bare Ru(0001), C atom (bonded to 3 H and C; one of 3 alike) of intact adsorbed tBuNH2, coverage 0.99 per nm² by r²SCAN on r²SCAN+rVV10 geometries → C Bader charge (ground state) 0.04 e, Bader charge of C with the core hole (hole charge included) -1.10 e, core-hole-induced increase in the adsorbate's Bader electron count (overestimates CT) 0.39, highest minus lowest initial-state C 1s core-level shift (CLS) among like atoms 0.09 eV
amorphous SiO<sub>2</sub> with 4.1 OH groups/nm², C atom (in a molecule with no bond to the surface; bonded to H, 2 C and Hf; one of 5 alike) of intact adsorbed HfCp(NMe2)3, surface concentration Γ = 0.69 nm⁻² by r²SCAN on r²SCAN+rVV10 geometries (remark: one small patch, and a learned potential made the glass; the surface is metastable, as it has a lower form; at best metastable, as a reacted form is lower) → C Bader charge (ground state) -0.18 e, Bader charge of C with the core hole (hole charge included) -1.28 e, core-hole-induced increase in the adsorbate's Bader electron count (overestimates CT) 0.06, highest minus lowest initial-state C 1s core-level shift (CLS) among like atoms 0.06 eV